TlInBr3 [R3], Al substituting for Tl (site 1 of 2), 1 in 6
functional: LDA
remark: doubtful: it includes the strain energy of another functional's geometry
energy of substitution: 1.23 eV

Sr2Pt3AgGe4 [C222], silicon-for-germanium substitution (site 3 of 3), substituted fraction x = 1/12
functional: GGA-PBEsol
electronic density of states near the Fermi level (within about 0.4 eV): 0.452 states/eV per atom

BaIrPtGa2 [P4/nmm], neutral gallium vacancy (5-fold site), 30-atom supercell, referenced to the pure elements
functional: HSE06
remark: doubtful: it includes the strain energy of another functional's geometry
ΔE_f: 3.03 eV

KLa2TaO6 [R3], neutral O vacancy (4-fold site), 30-atom cell, from the pure elements
functional: MACE-MPA-0 (machine-learned potential)
ΔE_f: 5.79 eV

AlSiP3(001) [Pnma], film 6.1 angstroms in thickness
functional: r²SCAN
surface energy: 0.49 J/m²

Ag2In2SO3 [Pm]
functional: r²SCAN
atomic volume: 15.9 A^3/atom

CrAl4, slab model of the (101) surface, thickness ≈ 12 Å, indexed as {215} in the underlying tetragonal cell, Ga substituted for the outermost Al
functional: r²SCAN
electronic density of states near the Fermi level (within about 0.2 eV): 0.462 states/eV per atom
spin polarisation near the Fermi level: -21.90 %
maximum local spin moment: 3.406 μ_B

Mn5Si3-type Zr5Si3 [P63/mcm], Cd substituting for Si, 1 in 12
functional: r²SCAN
energy of substitution: 2.51 eV

Ti3Pd4(001) [I4/mmm], film 10.2 angstroms in thickness
functional: GGA-PBEsol
work function φ: 3.57 eV

Sr3Ir4Sn4 [I-42m], neutral tin vacancy, 33-atom supercell
functional: r²SCAN+SOC
electronic density of states near the Fermi level (within about 0.4 eV): 0.520 states/eV per atom

InGa4NAs4(11-20) [R3m], film 3.9 angstroms in thickness
functional: r²SCAN+D3(BJ)
calculated band-gap energy: 2.12 eV

BiAlO3 [Pcca], (001) surface, 9.8 Å film
functional: HISS+SOC
calculated lowest direct bandgap: 3.157 eV